First-principles data

[r²SCAN+U+rVV10] CdCl2-type MnCl2: modulus of rigidity (G) = 13 GPa, modulus of elasticity = 34 GPa
[r²SCAN+rVV10] BiBeLi in #186: cell volume per atom = 18.3 Å^3/atom
[r2SCAN] Hf2GeO6 in #2: density ρ = 8.85 g cm⁻³, E_hull (compound itself excluded from the hull) = 38 meV/atom, cohesion energy = 6.85 eV atom⁻¹
[r2SCAN] Ir2WO6 in P321, (21-31) surface (remark: may be polar): surface energy σ = 1.86 J m⁻²
[r²SCAN+U] NiMoO3 in P21/m: density ρ = 5.99 g cm⁻³, E_hull (compound itself excluded from the hull) = 112 meV/atom
[r²SCAN+rVV10] IrAu3OF4 in #2: cell volume per atom = 14.0 Å^3/atom
[r²SCAN+rVV10] RhNa2SiSe5 in #2, ISPIN = 1: formation energy = -0.65 eV atom⁻¹
[r2SCAN] B2O2S in #1: computed min. direct gap = 4.79 eV
[r²SCAN+rVV10] Si3As2Se3 in #13: cell volume per atom = 24.8 Å^3/atom
[r2SCAN] LaO2 in #63: formation energy = -2.82 eV atom⁻¹
[r2SCAN] SnBiCl5 in #14: density ρ = 3.92 g cm⁻³, E_hull (compound itself excluded from the hull) = 0 meV/atom, cohesion energy = 2.87 eV atom⁻¹
[r2SCAN] Ge3MoN4 in Pmc21: magnetic moment = 0.00 μB/atom
[r²SCAN+U+rVV10] NbMnP2O6 in #2: computed Eg = 0.00 eV
[r2SCAN] Ti2SiO6 in #2: magnetic moment = 0.00 μB/atom
[r2SCAN] Ga4O5 in #62: formation energy = -1.89 eV atom⁻¹
[r2SCAN] Bi4Zn3Ba3 in #52: magnetic moment = 0.00 μB/atom
[r²SCAN+U] FeAgRbF6 in #119: cell volume per atom = 16.2 Å^3/atom
[r2SCAN] YHfGe2N5 in P-1: magnetic moment = 0.00 μB/atom
[r2SCAN] VMoCoAgZnSi in P1: formation energy = -0.23 eV atom⁻¹
[r²SCAN+DMFT at 600 K with U = 5.3 eV, J = 0.68 eV and a fixed double counting, paramagnetic] Ti3ScMg2S8 in #166, u: 5.3, j: 0.68, double counting: fixed, bands: r2scan, kelvin: 600: PM-state E_gap (DMFT) = 0.0 eV, largest PM-state long-lived site magnetic moment along one axis calculated with DMFT = 0.77 Bohr magnetons, largest instantaneous local magnetic moment along one axis from DMFT = 1.53 Bohr magnetons
[r2SCAN] Co13Lu3B2 in #65 (remark: the magnetic order is undecided): magnetic moment = 0.00 μB/atom
[r²SCAN+rVV10] MgSb2Te4 in #164: cell volume per atom = 34.4 Å^3/atom
[r2SCAN] Nb2TiSrN5 in #63: magnetic moment = 0.00 μB/atom
[r2SCAN] LaNbSn2 in Amm2: cell volume per atom = 27.4 Å^3/atom